TlAgCd2S4 (space group P-42c); r2SCAN+rVV10; net magnetization: 0.00 μB/atom